r²SCAN predicts that Sc2Ge2O7 (C2/c) has a mean distance between the scandium site and the 5 closest atoms of 2.116 Å.